First-principles data

formula; symmetry; functional; remark; result
ZnHg2Te3 (010); Cc; HSE06, as a correction to r²SCAN+rVV10; about 0.3 eV less on a face of like energy; "HSE06 ionisation potential (IP) for the lowest-energy facet 5.28 eV; HSE06 electron affinity 4.50 eV"
YSn3; Cmcm; r2SCAN; -; "density 6.90 g/cm³; energy above the convex hull of competing phases 4 meV/atom; E_coh 3.95 eV atom⁻¹; DOS at the Fermi level 0.33 per eV per atom"
Sn2TiO6; P42/mnm; derived from HSE06, and from the study of self-trapping (r²SCAN, with the carrier's self-interaction removed), with any spin-orbit correction; -; theoretical bandgap with any SOC correction, minus the depth of the hole polaron level 2.17 eV
Ca5B3N6; Im-3m; r2SCAN; -; formation enthalpy -1.3 eV atom⁻¹